We ran r2SCAN on Pt1 Sn2 Y2 in C2/m, No. 12 and found that its shear modulus is 41.7 GPa, its Young's modulus is 108 GPa, its Poisson ratio is 0.30, its density is 8.35 g/cm³, its hydrostatic bulk modulus is 88.8 GPa and its universal anisotropy index is 0.39. We ran r2SCAN on ordered VW1.5Mo0.5 in C2/m, No. 12 and found that its shear modulus is 109 GPa, its Young's modulus is 287 GPa, its Poisson ratio is 0.32, its density is 13.9 g/cm³, its hydrostatic bulk modulus is 269 GPa and its universal anisotropy index is 0.31. We ran r2SCAN on Au7 Cu1 in Fm-3m, No. 225 and found that its shear modulus is 23.4 GPa, its Young's modulus is 67.0 GPa, its Poisson ratio is 0.43, its density is 17.7 g/cm³, its hydrostatic bulk modulus is 155 GPa and its universal anisotropy index is 1.0. We ran r2SCAN+U+rVV10 on Cr2 Mo1 O8 in Cm, No. 8 and found that its shear modulus is 36.1 GPa, its Young's modulus is 91.8 GPa, its Poisson ratio is 0.27, its density is 3.76 g/cm³, its hydrostatic bulk modulus is 38.1 GPa and its universal anisotropy index is 4.5. When AgBiO2 in P21/m is calculated with r2SCAN+rVV10, the shear modulus is 16.9 GPa, the Young's modulus is 45.9 GPa, the Poisson ratio is 0.36, the density is 8.34 g/cm³, the hydrostatic bulk modulus is 51.2 GPa and the universal anisotropy index is 5.0. When Cu1 Ga1 Pd1 Sr1 in R3m, No. 160 is calculated with r2SCAN, the shear modulus is 25.2 GPa, the Young's modulus is 66.6 GPa, the Poisson ratio is 0.32, the density is 6.28 g/cm³, the hydrostatic bulk modulus is 59.2 GPa and the universal anisotropy index is 1.6. When Cu7 Rh1 in Fm-3m, No. 225 is calculated with r2SCAN, the shear modulus is 56.4 GPa, the Young's modulus is 153 GPa, the Poisson ratio is 0.35, the density is 9.62 g/cm³, the hydrostatic bulk modulus is 176 GPa and the universal anisotropy index is 1.8. When Ca3 Pt1 Sn5 in P-62m, No. 189 is calculated with r2SCAN, the shear modulus is 11.2 GPa, the Young's modulus is 31.4 GPa, the Poisson ratio is 0.40, the density is 6.42 g/cm³, the hydrostatic bulk modulus is 54.5 GPa and the universal anisotropy index is 15. When As1 Ca1 Ni2 P1 in I4mm, No. 107 is calculated with r2SCAN, the shear modulus is 62.9 GPa, the Young's modulus is 157 GPa, the Poisson ratio is 0.25, the density is 5.76 g/cm³, the hydrostatic bulk modulus is 104 GPa and the universal anisotropy index is 0.41. We ran r2SCAN on V5Cr4Fe in P4/mmm and found that its shear modulus is 72.7 GPa, its Young's modulus is 185 GPa, its Poisson ratio is 0.27, its density is 6.78 g/cm³, its hydrostatic bulk modulus is 135 GPa and its universal anisotropy index is 0.69. When tantalum orthoborate in I41/amd, No. 141 is calculated with r2SCAN, the shear modulus is 171 GPa, the Young's modulus is 432 GPa, the Poisson ratio is 0.26, the density is 8.00 g/cm³, the hydrostatic bulk modulus is 295 GPa and the universal anisotropy index is 0.73. As measured, it has a density of 7.86 g/cm³ (behierite). We ran r2SCAN on Au3 Li1 Na2 in P63/mmc, No. 194 and found that its shear modulus is 24.2 GPa, its Young's modulus is 63.6 GPa, its Poisson ratio is 0.31, its density is 9.28 g/cm³, its hydrostatic bulk modulus is 53.7 GPa and its universal anisotropy index is 0.91. We ran r2SCAN on Au8 Zn1 in Immm, No. 71 and found that its shear modulus is 14.8 GPa, its Young's modulus is 43.1 GPa, its Poisson ratio is 0.45, its density is 17.6 g/cm³, its hydrostatic bulk modulus is 151 GPa and its universal anisotropy index is 1.2. When Co6 Fe1 Mn5 in Cmmm, No. 65 is calculated with r2SCAN, the shear modulus is 115 GPa, the Young's modulus is 291 GPa, the Poisson ratio is 0.27, the density is 8.26 g/cm³, the hydrostatic bulk modulus is 208 GPa and the universal anisotropy index is 0.21. We ran r2SCAN on Ca1 Ir1 O6 Zn2 in C2/c, No. 15 and found that its shear modulus is 42.4 GPa, its Young's modulus is 115 GPa, its Poisson ratio is 0.36, its density is 6.23 g/cm³, its hydrostatic bulk modulus is 135 GPa and its universal anisotropy index is 1.6. When Y2MgPt3Ga4 in P-4m2 is calculated with r2SCAN, the shear modulus is 29.2 GPa, the Young's modulus is 81.0 GPa, the Poisson ratio is 0.38, the density is 9.44 g/cm³, the hydrostatic bulk modulus is 116 GPa and the universal anisotropy index is 1.5. When As6 Bi1 K3 Se12 in P-3, No. 147 is calculated with r2SCAN+rVV10, the shear modulus is 11.8 GPa, the Young's modulus is 29.4 GPa, the Poisson ratio is 0.25, the density is 4.56 g/cm³, the hydrostatic bulk modulus is 17.9 GPa and the universal anisotropy index is 0.78. We ran r2SCAN on Hf2IrGa in P21/m and found that its shear modulus is 70.4 GPa, its Young's modulus is 183 GPa, its Poisson ratio is 0.30, its density is 13.9 g/cm³, its hydrostatic bulk modulus is 148 GPa and its universal anisotropy index is 1.2. When C2 Mo1 Pr2 in P42/mnm, No. 136 is calculated with r2SCAN, the shear modulus is 65.2 GPa, the Young's modulus is 167 GPa, the Poisson ratio is 0.28, the density is 7.42 g/cm³, the hydrostatic bulk modulus is 124 GPa and the universal anisotropy index is 0.15. We ran r2SCAN on KPd2F5 in Pnma and found that its shear modulus is 14.5 GPa, its Young's modulus is 38.2 GPa, its Poisson ratio is 0.32, its density is 4.74 g/cm³, its hydrostatic bulk modulus is 33.7 GPa and its universal anisotropy index is 1.4. When Au1 Cr4 V5 in P4/mmm, No. 123 is calculated with r2SCAN, the shear modulus is 55.9 GPa, the Young's modulus is 147 GPa, the Poisson ratio is 0.32, the density is 8.16 g/cm³, the hydrostatic bulk modulus is 134 GPa and the universal anisotropy index is 0.51. When Cu1 Ga1 Sr1 in P213, No. 198 is calculated with r2SCAN, the shear modulus is 17.7 GPa, the Young's modulus is 47.7 GPa, the Poisson ratio is 0.35, the density is 5.19 g/cm³, the hydrostatic bulk modulus is 51.8 GPa and the universal anisotropy index is 0.71. When Mg2 S4 Si1 in I-42m, No. 121 is calculated with r2SCAN, the shear modulus is 16.1 GPa, the Young's modulus is 42.6 GPa, the Poisson ratio is 0.32, the density is 2.08 g/cm³, the hydrostatic bulk modulus is 39.1 GPa and the universal anisotropy index is 1.4. When La4 O4 S2 Se1 in Amm2, No. 38 is calculated with r2SCAN, the shear modulus is 35.2 GPa, the Young's modulus is 92.6 GPa, the Poisson ratio is 0.32, the density is 5.60 g/cm³, the hydrostatic bulk modulus is 82.9 GPa and the universal anisotropy index is 1.8.